Calculated properties

Compound & Space group & System & Method & Remark & Gallium-69 contact hyperfine constant [MHz] & b(⁶⁹Ga) (axial hf term, A∥ = a + 2b) [MHz] \\
\hline
wurtzite GaN & No. 186 & calcium substituting for gallium, charge 0, spin 1/2, about Cs symmetry, nucleus: Ga with 4 N at 1.94 to 1.96 Å, 3.4 Å from the atom with the most spin, mean of 2 alike & HSE06 & the isotropic part lacks core polarization & -5.34 & 0.44 \\